| Formula | Space group | System | Method | Result |
|---|---|---|---|---|
| InN2Ti4Zn | P-6m2, #187 | - | SevenNet-0 (machine-learned potential) | lowest optical phonon at the zone centre (negative if imaginary) 63.50 cm⁻¹ |
| InS3Sc | P21/m, #11 | uniaxial [010] strain of +1.5% | LDA | lowest optical phonon at the zone centre (negative if imaginary) 37.13 cm⁻¹ |
| Al2B2GaSb5 | R3m, #160 | uniaxial [0001] strain of -0.5% | GGA-PBEsol | lowest optical phonon at the zone centre (negative if imaginary) 35.47 cm⁻¹ |
| Al3AsNP | Imm2, #44 | - | PET-OMat-S (machine-learned potential) | lowest optical phonon at the zone centre (negative if imaginary) 100.7 cm⁻¹ |
| GaSiO3 | P-31m | +2.25% shear strain between [0001] and [11-20] | r²SCAN | lowest optical phonon at the zone centre (negative if imaginary) 189.2 cm⁻¹; mean electronic relative permittivity 3.305; long-wavelength refractive index (mean over directions) 1.818 |
| Ag3AuSeTe | R3, #146 | +1.6% biaxial strain parallel to (0001) | HSE | lowest optical phonon at the zone centre (negative if imaginary) 40.15 cm⁻¹ |
| Ag2Cu2Te4Ti | I-42m, #121 | -1.5% biaxial strain parallel to (001) | GGA-PBEsol | lowest optical phonon at the zone centre (negative if imaginary) 45.60 cm⁻¹ |
| MnPt8 | I4/mmm | +4.5% shear strain between [100] and [001] | MACE-MPA-0 (machine-learned potential) | lowest optical phonon at the zone centre (negative if imaginary) 78.09 cm⁻¹ |
| CaCd2Se4Zn | R3m, #160 | - | HISS | lowest optical phonon at the zone centre (negative if imaginary) 21.20 cm⁻¹ |
| CuGaSn | Fmmm, #69 | - | PET-OMat-S (machine-learned potential) | lowest optical phonon at the zone centre (negative if imaginary) 64.99 cm⁻¹ |
| RbNaZnO2 | C2/c | - | SevenNet-0 (machine-learned potential) | lowest optical phonon at the zone centre (negative if imaginary) 56.54 cm⁻¹ |
| Mg3N4SnSr | Cm, #8 | - | r²SCAN | lowest optical phonon at the zone centre (negative if imaginary) 63.64 cm⁻¹ |